Simulation summary

HSE06 gives MgScCu₂Ag₂ (Imm2) a D(E) averaged from about 0.4 eV below to about 0.4 eV above EF of 0.421 states/eV per atom, a GH of 43.26 GPa, an E_Hill of 111.6 GPa, a highest Gamma-point phonon wavenumber of the calculated cell of 264.8 cm⁻¹, a mixing enthalpy with respect to F4̄3m MgScCu₄ and F4̄3m MgScAg₄ of 22.29 meV atom⁻¹ and a νH of 0.289.